Simulation summary

At the HSE06 hybrid DFT level, a Tc_Si center in Si (charge 0, spin 1/2, about D2d symmetry, nucleus: Si with 4 Si at 2.36 Å, 7.69 Å from the atom with the most spin, mean of 4 alike) shows a net spin on the atom (in its Voronoi cell) of 0.002 electrons.
At the HSE06 hybrid DFT level, the (N_O–N_O) defect complex in monoclinic HfO2 (P21/c) (charge -1, spin 1/2, on the O site with 4 Hf at a mean 2.20 Å and the O site with 4 Hf at a mean 2.20 Å, about Ci symmetry, nucleus: Hf with 6 O at 2.04 to 2.26 Å and 1 N at 2.17 Å, 2.17 Å from the atom with the most spin, mean of 2 alike) (remark: this charge is never the stable one) shows a net spin on the atom (in its Voronoi cell) of 0.008 electrons, a net p spin on the atom (in its PAW sphere) of 0.001 electrons and a net d spin on the atom (in its PAW sphere) of 0.004 electrons.